## (101)-oriented α-cristobalite SiO2 with a single-silanol surface concentration of 4.9 × 10¹⁴ cm⁻², surface O atom (bonded to H and Si, and to Hf of the adsorbate; level with the adsorbate-free surface's top heavy atom) beside the adsorbed product of the step Hf-O-H* + Sn(NMe2)4 → Hf-O-Sn(NMe2)3* + HNMe2 (earlier: HfCl4 binds at O-H and loses Cl as HCl, then H2O replaces the grafted group's Cl with OH, releasing HCl (three times)), adsorption density 0.61 nm⁻²
r²SCAN+rVV10 results
remark: the product may have lower forms
O–H bond length: 0.97 Å
O–Si bond length: 1.67 Å
d(O–Hf_ads): 2.38 Å

## 4H-SiC(0001), with one H on each top Si atom, O atom (in OH; bonded to H, and to Si of the surface; donating an H bond to N) of reacted N2O (split into N2 (with no bond to the surface) and OH (with H from the slab, on Si)), coverage 1.02 per nm²
r²SCAN+rVV10 results
remark: other products may be lower
O–H bond length: 0.96 Å
O–Si bond length to the surface: 1.64 Å
H···N distance of the donated hydrogen bond: 2.22 Å
Δz above the uppermost heavy atom of the adsorbate-free surface: 1.6 Å

## pristine monoclinic HfO2(-111), O atom (bonded to H and C, and to Hf of the surface) of intact adsorbed hexafluoroacetylacetone (enol), adsorption density 0.76 nm⁻²
r²SCAN+rVV10 results
remark: at best metastable, as a reacted form is lower
O–H bond length: 0.97 Å
O–C bond length: 1.47 Å
O–Hf bond length to the surface: 2.41 Å
Δz above the uppermost heavy atom of the adsorbate-free surface: 1.4 Å

## Al2O3 (amorphous, 7.2 surface OH per nm²), surface O atom (bonded to H and 2 Al; donating an H bond to O; 2.6 Å below the adsorbate-free surface's top heavy atom) beside intact adsorbed HfI4, adsorption density 0.90 nm⁻²
r²SCAN+rVV10 results
remark: one small patch, and a learned potential made the glass; the surface is metastable, as it has a lower form; a bond of the surface opens
O–H bond length: 0.99 Å
O-Al bond length (min): 1.77 Å
length of the longest oxygen–aluminum bond: 1.79 Å
H···O distance of the donated hydrogen bond: 1.77 Å

## hydroxylated monoclinic ZrO2(-111), with 4.5 bridging OH per nm², O atom (bonded to H and C, and to Zr of the surface; donating an H bond to O) of intact adsorbed acetylacetone (enol), coverage 0.75 per nm²
r²SCAN+rVV10 results
remark: at best metastable, as a reacted form is lower; a bond of the surface opens
O–H bond length: 1.03 Å
O–C bond length: 1.36 Å
O–Zr bond length to the surface: 2.48 Å
H···O distance of the donated hydrogen bond: 1.50 Å
Δz above the uppermost heavy atom of the adsorbate-free surface: 0.8 Å

## bare Mo(110), O atom (bonded to H and S) of intact adsorbed MeSO3H, coverage 0.89 per nm²
r²SCAN+rVV10 results
remark: at best metastable, as a reacted form is lower
O–H bond length: 1.04 Å
O–S bond length: 1.55 Å
Δz above the uppermost heavy atom of the adsorbate-free surface: 3.1 Å

## clean Cu(111) surface, O atom (in OH; bonded to H, and to 3 Cu of the surface) of reacted HO2 (split into OH (on Cu) and O (on Cu)), adsorption density 1.14 nm⁻²
r²SCAN+rVV10 results
remark: other products may be lower
O–H bond length: 0.96 Å
length of the shortest bond from oxygen to surface copper: 1.99 Å
longest O–Cu bond length to the surface: 2.01 Å
Δz above the uppermost heavy atom of the adsorbate-free surface: 1.3 Å

## (2×2) phase of fcc-site O on Ir(111) at 1/4 ML coverage, O atom (in OH; bonded to H, and to 2 Ir of the surface; donating an H bond to O) of reacted H2O2 (split into 2 × OH (on Ir)), adsorption density 0.98 nm⁻²
r²SCAN+rVV10 results
remark: other products may be lower
O–H bond length: 1.02 Å
O–Ir bond length to the surface: 2.08 Å
H···O distance of the donated hydrogen bond: 1.53 Å
Δz above the uppermost heavy atom of the adsorbate-free surface: 0.5 Å

## bare Co(0001), O atom (bonded to H and C) of intact adsorbed HCOOH, coverage 1.19 per nm²
r²SCAN+rVV10 results
O–H bond length: 1.00 Å
O–C bond length: 1.30 Å
Δz above the uppermost heavy atom of the adsorbate-free surface: 3.0 Å

## Si0.5Ge0.5(100), with OH on each dimer's Si and H on its Ge, on alternate sides of the row, O atom (in C5H8O2; bonded to H and C; donating an H bond to O) of reacted acetylacetone (enol) (inserted into a surface Ge-Si bond), coverage 0.82 per nm²
r²SCAN+rVV10 results
remark: one random arrangement of the alloy; other products may be lower
O–H bond length: 0.98 Å
O–C bond length: 1.35 Å
H···O distance of the donated hydrogen bond: 1.79 Å
Δz above the uppermost heavy atom of the adsorbate-free surface: 1.7 Å

## amorphous InGaZnO4 with 6.9 OH per nm², surface O atom (bonded to 2 H and In; donating an H bond to Cl, donating an H bond to O; 0.3 Å above the adsorbate-free surface's top heavy atom) beside intact adsorbed HfCl4, coverage 0.86 per nm²
r²SCAN+rVV10 results
remark: one small patch, and a learned potential made the glass; the surface is metastable, as it has a lower form; a bond of the surface opens
O–H bond length: 0.99 Å
O–In bond length: 2.19 Å
H···O distance of the donated hydrogen bond: 1.74 Å
H···Cl distance of the donated hydrogen bond: 2.02 Å

## bare RuAl(110), O atom (bonded to H and C, and to Ru of the surface) of intact adsorbed EtCOOH, coverage 1.00 per nm²
r²SCAN+rVV10 results
O–H bond length: 0.97 Å
O–C bond length: 1.45 Å
O–Ru bond length to the surface: 2.22 Å
Δz above the uppermost heavy atom of the adsorbate-free surface: 2.1 Å